crystal; symmetry; theory; remark; result
rhombohedral BaSrBiI; R3m, #160; DFT (PBEsol); -; hole conductivity effective mass (directional harmonic mean) 0.421 m_e
Si3GeS8; P1; r2SCAN+D3(BJ); -; "hole conductivity effective mass (directional harmonic mean) 1.479 m_e; ω_max(Γ) of the simulation cell 595.6 cm⁻¹; E_mix (ref. SiS2 and GeS2, both P21/c) 0.820 meV per atom"
monoclinic ordered Mg0.5Hg0.5Te; Cm, #8; TASK; -; hole conductivity effective mass (directional harmonic mean) 0.337 m_e
orthorhombic BiMoN3; Pmc21, #26; r2SCAN+SOC; -; hole conductivity effective mass (directional harmonic mean) 0.474 m_e
orthorhombic Fr2Cs2CuBr3; Cmmm, #65; vdW-DF2; doubtful; hole conductivity effective mass (directional harmonic mean) 2.039 m_e
TaIrSn; F-43m; WC; -; hole conductivity effective mass (directional harmonic mean) 0.698 m_e
orthorhombic SnPtS4; Imma, #74; DFT (r2SCAN); -; "hole conductivity effective mass (directional harmonic mean) 0.685 m_e; VRH shear modulus G 32.07 GPa; Hill-averaged Young's modulus 79.39 GPa; Poisson's ratio from the Hill-averaged bulk and shear moduli 0.238; polycrystalline longitudinal elastic wave velocity vl 4.116 km/s"
hexagonal LiBa2AgSb2; P-6m2, #187; DFT (r2SCAN); -; hole conductivity effective mass (directional harmonic mean) 0.136 m_e
monoclinic CuBiO2; C2/m, #12; DFT (r2SCAN); doubtful; hole conductivity effective mass (directional harmonic mean) 2.097 m_e
monoclinic Sr2Lu2Cu2Se3S3; Cm, #8; OFR2; -; hole conductivity effective mass (directional harmonic mean) 0.581 m_e
monoclinic Sn2Cd2SeTe3; Pm, #6; DFT (r2SCAN); -; "hole conductivity effective mass (directional harmonic mean) 0.539 m_e; ω_max(Γ) of the simulation cell 170.8 cm⁻¹"
tetragonal K2Na2SSe; P4mm, #99; vdW-DF-cx; doubtful; hole conductivity effective mass (directional harmonic mean) 1.447 m_e